Calculated properties

compound & space group & method & result \\
\hline
Pu2Br2Cl3 & C2/m & r2SCAN+U & N_6d(E_F) of Pu in states/(eV·Pu atom) 0.038; N_5f(E_F) of Pu in states/(eV·Pu atom) 2.95; N_4p(E_F) of Br in states/(eV·Br atom) 0.029; N_3p(E_F) of Cl in states/(eV·Cl atom) 0.031 \\
Ni2Ti13 & P-1 & r²SCAN & N_3d(E_F) of Ti in states/(eV·Ti atom) 0.95; N_3d(E_F) of Ni in states/(eV·Ni atom) 0.43 \\
Zn4Cu4Ca & I4/m & r²SCAN & N_3d(E_F) of Ca in states/(eV·Ca atom) 0.55; N_3d(E_F) of Cu in states/(eV·Cu atom) 0.088; N_3d(E_F) of Zn in states/(eV·Zn atom) 0.008 \\
Ga3Rh2NiZr3 & P-62m & r²SCAN & N_4d(E_F) of Zr in states/(eV·Zr atom) 0.58; N_3d(E_F) of Ni in states/(eV·Ni atom) 0.41; N_4d(E_F) of Rh in states/(eV·Rh atom) 0.38; N_4s(E_F) of Ga in states/(eV·Ga atom) 0.020; N_4p(E_F) of Ga in states/(eV·Ga atom) 0.38 \\
IrRhNi3 & P-1 & r²SCAN & N_3d(E_F) of Ni in states/(eV·Ni atom) 1.01; N_4d(E_F) of Rh in states/(eV·Rh atom) 0.85; N_5d(E_F) of Ir in states/(eV·Ir atom) 0.84 \\
Ga4PtSc5 & P4/mmm & r²SCAN & N_3d(E_F) of Sc in states/(eV·Sc atom) 0.47; N_5d(E_F) of Pt in states/(eV·Pt atom) 0.18; N_4s(E_F) of Ga in states/(eV·Ga atom) 0.034; N_4p(E_F) of Ga in states/(eV·Ga atom) 0.14 \\
NiAs-type cobalt arsenide & - & r²SCAN & N_3d(E_F) of Co in states/(eV·Co atom) 0.68; N_4s(E_F) of As in states/(eV·As atom) 0.026; N_4p(E_F) of As in states/(eV·As atom) 0.24 \\
Ca2MnCrN4 & Pmmn & r²SCAN & N_3d(E_F) of Ca in states/(eV·Ca atom) 0.017; N_3d(E_F) of Mn in states/(eV·Mn atom) 0.11; N_3d(E_F) of Cr in states/(eV·Cr atom) 0.11; N_2p(E_F) of N in states/(eV·N atom) 0.031 \\
Al11RhCa & C2/m & r²SCAN & N_3d(E_F) of Ca in states/(eV·Ca atom) 0.26; N_4d(E_F) of Rh in states/(eV·Rh atom) 0.37; N_3p(E_F) of Al in states/(eV·Al atom) 0.23 \\
Ni4GeSi3 & P21/m & r²SCAN & N_3d(E_F) of Ni in states/(eV·Ni atom) 0.26; N_4s(E_F) of Ge in states/(eV·Ge atom) 0.050; N_4p(E_F) of Ge in states/(eV·Ge atom) 0.19; N_3p(E_F) of Si in states/(eV·Si atom) 0.18 \\
In2Pt2Pd5 & C2/m & r²SCAN & N_4d(E_F) of Pd in states/(eV·Pd atom) 0.40; N_5d(E_F) of Pt in states/(eV·Pt atom) 0.56; N_5s(E_F) of In in states/(eV·In atom) 0.087; N_5p(E_F) of In in states/(eV·In atom) 0.23 \\
PdCu14Al & Amm2 & r²SCAN & N_4d(E_F) of Pd in states/(eV·Pd atom) 0.21; N_3d(E_F) of Cu in states/(eV·Cu atom) 0.097; N_3p(E_F) of Al in states/(eV·Al atom) 0.51 \\
ZrFeSr2O6 & P4/mmm & r2SCAN+U & N_4d(E_F) of Sr in states/(eV·Sr atom) 0.001; N_3d(E_F) of Fe in states/(eV·Fe atom) 0.13; N_4d(E_F) of Zr in states/(eV·Zr atom) 0.011; N_2p(E_F) of O in states/(eV·O atom) 0.074 \\
AgZn2Al & R-3m & r²SCAN & N_4d(E_F) of Ag in states/(eV·Ag atom) 0.031; N_3d(E_F) of Zn in states/(eV·Zn atom) 0.007; N_3p(E_F) of Al in states/(eV·Al atom) 0.28 \\
Pt4Pd7W & P-1 & r²SCAN & N_5d(E_F) of W in states/(eV·W atom) 0.80; N_4d(E_F) of Pd in states/(eV·Pd atom) 0.72; N_5d(E_F) of Pt in states/(eV·Pt atom) 1.07 \\
TaHfCAs & P6_3mc & r²SCAN & N_5d(E_F) of Hf in states/(eV·Hf atom) 0.20; N_5d(E_F) of Ta in states/(eV·Ta atom) 0.32; N_2p(E_F) of C in states/(eV·C atom) 0.032; N_4s(E_F) of As in states/(eV·As atom) 0.008; N_4p(E_F) of As in states/(eV·As atom) 0.044 \\
AuSb4Te7 & P-3m1 & r2SCAN+rVV10 & N_5d(E_F) of Au in states/(eV·Au atom) 0.28; N_5s(E_F) of Sb in states/(eV·Sb atom) 0.097; N_5p(E_F) of Sb in states/(eV·Sb atom) 0.074; N_5s(E_F) of Te in states/(eV·Te atom) 0.008; N_5p(E_F) of Te in states/(eV·Te atom) 0.33 \\
Al3FeHf2 & R-3m & r²SCAN & N_5d(E_F) of Hf in states/(eV·Hf atom) 1.06; N_3d(E_F) of Fe in states/(eV·Fe atom) 0.86; N_3p(E_F) of Al in states/(eV·Al atom) 0.19 \\
La3Se2S & P-3m1 & r2SCAN+rVV10 & N_5d(E_F) of La in states/(eV·La atom) 0.85; N_4f(E_F) of La in states/(eV·La atom) 0.22; N_4p(E_F) of Se in states/(eV·Se atom) 0.069; N_3p(E_F) of S in states/(eV·S atom) 0.062 \\
TaZrO4 & P2_1/c & r²SCAN & N_4d(E_F) of Zr in states/(eV·Zr atom) 0.92; N_5d(E_F) of Ta in states/(eV·Ta atom) 1.57; N_2p(E_F) of O in states/(eV·O atom) 0.084 \\
CrCa3N3 & P6_3/m & r²SCAN & N_3d(E_F) of Ca in states/(eV·Ca atom) 0.22; N_3d(E_F) of Cr in states/(eV·Cr atom) 0.77; N_2p(E_F) of N in states/(eV·N atom) 0.090 \\
IrCa6Sr2 & Fm-3m & r²SCAN & N_4d(E_F) of Sr in states/(eV·Sr atom) 1.12; N_3d(E_F) of Ca in states/(eV·Ca atom) 0.50; N_5d(E_F) of Ir in states/(eV·Ir atom) 0.11 \\
Al7Ag2Ba3 & R-3m & r²SCAN & N_5d(E_F) of Ba in states/(eV·Ba atom) 0.50; N_4d(E_F) of Ag in states/(eV·Ag atom) 0.052; N_3p(E_F) of Al in states/(eV·Al atom) 0.39 \\
PbAu2Yb2 & P4/mbm & r²SCAN & N_5d(E_F) of Yb in states/(eV·Yb atom) 0.37; N_4f(E_F) of Yb in states/(eV·Yb atom) 1.12; N_5d(E_F) of Au in states/(eV·Au atom) 0.052; N_6s(E_F) of Pb in states/(eV·Pb atom) 0.038; N_6p(E_F) of Pb in states/(eV·Pb atom) 0.51 \\
Sc2PO & R-3m & r²SCAN & N_3d(E_F) of Sc in states/(eV·Sc atom) 0.58; N_3p(E_F) of P in states/(eV·P atom) 0.081; N_2p(E_F) of O in states/(eV·O atom) 0.069 \\
In2Au6Sb & P-3m1 & r²SCAN & N_5d(E_F) of Au in states/(eV·Au atom) 0.097; N_5s(E_F) of In in states/(eV·In atom) 0.16; N_5p(E_F) of In in states/(eV·In atom) 0.32; N_5s(E_F) of Sb in states/(eV·Sb atom) 0.094; N_5p(E_F) of Sb in states/(eV·Sb atom) 0.58 \\
AgLa2GeSe5 & Cmc2_1 & r2SCAN+rVV10 & N_4d(E_F) of Ag in states/(eV·Ag atom) 0.002; N_5d(E_F) of La in states/(eV·La atom) 0.020; N_4f(E_F) of La in states/(eV·La atom) 0.010; N_4s(E_F) of Ge in states/(eV·Ge atom) 0.11; N_4p(E_F) of Ge in states/(eV·Ge atom) 0.038; N_4p(E_F) of Se in states/(eV·Se atom) 0.039 \\
In4Pd2Ba & Pnma & r²SCAN & N_5d(E_F) of Ba in states/(eV·Ba atom) 0.43; N_4d(E_F) of Pd in states/(eV·Pd atom) 0.16; N_5s(E_F) of In in states/(eV·In atom) 0.046; N_5p(E_F) of In in states/(eV·In atom) 0.35 \\
In3Ca4 & R-3m & r²SCAN & N_3d(E_F) of Ca in states/(eV·Ca atom) 0.24; N_5s(E_F) of In in states/(eV·In atom) 0.045; N_5p(E_F) of In in states/(eV·In atom) 0.60 \\
Be12Co & I4/mmm & r²SCAN & N_3d(E_F) of Co in states/(eV·Co atom) 0.55 \\
ordered Hf0.5Zr0.5Si & P2_1/m & r²SCAN & N_5d(E_F) of Hf in states/(eV·Hf atom) 0.32; N_4d(E_F) of Zr in states/(eV·Zr atom) 0.33; N_3p(E_F) of Si in states/(eV·Si atom) 0.059 \\
InSc8S4 & I4/m & r²SCAN & N_3d(E_F) of Sc in states/(eV·Sc atom) 0.52; N_5s(E_F) of In in states/(eV·In atom) 0.013; N_5p(E_F) of In in states/(eV·In atom) 0.13; N_3p(E_F) of S in states/(eV·S atom) 0.032 \\